rhombohedral Ba$_2$P [No. 166] | r2SCAN+rVV10, for the best-conducting or the mean polarisation | photon energy for an interband contribution of 1 to the imaginary permittivity (light polarized along the best-conducting direction or polarization-averaged) 1.42 eV | energy of the first plasmon for the polarisation of highest conductivity or averaged over polarisations 0.88 eV
KBi [Imma] | r2SCAN, for the best-conducting or the mean polarisation | photon energy for an interband contribution of 1 to the imaginary permittivity (light polarized along the best-conducting direction or polarization-averaged) 0.35 eV
TaWTe4 [P-6m2] | r2SCAN, for the best-conducting or the mean polarisation | photon energy for an interband contribution of 1 to the imaginary permittivity (light polarized along the best-conducting direction or polarization-averaged) 0.58 eV | energy of the first plasmon for the polarisation of highest conductivity or averaged over polarisations 19.32 eV
rhombohedral Cl$_2$HK$_4$ [No. 166] | r2SCAN+rVV10, for the best-conducting or the mean polarisation | photon energy for an interband contribution of 1 to the imaginary permittivity (light polarized along the best-conducting direction or polarization-averaged) 4.80 eV | energy of the first plasmon for the polarisation of highest conductivity or averaged over polarisations 1.52 eV
trigonal AuCs$_2$Pt [No. 164] | r2SCAN+rVV10, for the best-conducting or the mean polarisation | photon energy for an interband contribution of 1 to the imaginary permittivity (light polarized along the best-conducting direction or polarization-averaged) 0.98 eV | energy of the first plasmon for the polarisation of highest conductivity or averaged over polarisations 4.59 eV
hexagonal Cs$_3$LiO [No. 193] | r2SCAN, for the best-conducting or the mean polarisation | photon energy for an interband contribution of 1 to the imaginary permittivity (light polarized along the best-conducting direction or polarization-averaged) 0.43 eV | energy of the first plasmon for the polarisation of highest conductivity or averaged over polarisations 1.83 eV
BaGaN [P4/nmm] | r2SCAN+rVV10, for the best-conducting or the mean polarisation | photon energy for an interband contribution of 1 to the imaginary permittivity (light polarized along the best-conducting direction or polarization-averaged) 0.73 eV | energy of the first plasmon for the polarisation of highest conductivity or averaged over polarisations 0.61 eV
BaGaSn [P3m1] | r2SCAN, for the best-conducting or the mean polarisation | photon energy for an interband contribution of 1 to the imaginary permittivity (light polarized along the best-conducting direction or polarization-averaged) 0.38 eV | energy of the first plasmon for the polarisation of highest conductivity or averaged over polarisations 10.69 eV
SrAs [P63/mmc] | r2SCAN+rVV10, for the best-conducting or the mean polarisation | photon energy for an interband contribution of 1 to the imaginary permittivity (light polarized along the best-conducting direction or polarization-averaged) 1.69 eV
tetragonal N$_3$Nb$_2$ [No. 115] | r2SCAN, for the best-conducting or the mean polarisation | photon energy for an interband contribution of 1 to the imaginary permittivity (light polarized along the best-conducting direction or polarization-averaged) 1.14 eV | energy of the first plasmon for the polarisation of highest conductivity or averaged over polarisations 1.07 eV
C11b NbSi$_2$ [No. 139] | r2SCAN+rVV10, for the best-conducting or the mean polarisation | photon energy for an interband contribution of 1 to the imaginary permittivity (light polarized along the best-conducting direction or polarization-averaged) 0.30 eV | energy of the first plasmon for the polarisation of highest conductivity or averaged over polarisations 20.37 eV
SrAlSi [P63/mmc] | r2SCAN, for the best-conducting or the mean polarisation | photon energy for an interband contribution of 1 to the imaginary permittivity (light polarized along the best-conducting direction or polarization-averaged) 0.62 eV
monoclinic S$_4$TaTi [No. 10] | r2SCAN, for the best-conducting or the mean polarisation | photon energy for an interband contribution of 1 to the imaginary permittivity (light polarized along the best-conducting direction or polarization-averaged) 0.55 eV
trigonal HLi$_2$ [No. 164] | r2SCAN, for the best-conducting or the mean polarisation | photon energy for an interband contribution of 1 to the imaginary permittivity (light polarized along the best-conducting direction or polarization-averaged) 2.88 eV | energy of the first plasmon for the polarisation of highest conductivity or averaged over polarisations 2.60 eV
trigonal Al$_2$Ge$_2$Y [No. 164] | r2SCAN, for the best-conducting or the mean polarisation | photon energy for an interband contribution of 1 to the imaginary permittivity (light polarized along the best-conducting direction or polarization-averaged) 0.33 eV | energy of the first plasmon for the polarisation of highest conductivity or averaged over polarisations 15.39 eV
AlB2-type B$_2$Lu | r2SCAN, for the best-conducting or the mean polarisation | photon energy for an interband contribution of 1 to the imaginary permittivity (light polarized along the best-conducting direction or polarization-averaged) 1.27 eV | energy of the first plasmon for the polarisation of highest conductivity or averaged over polarisations 19.54 eV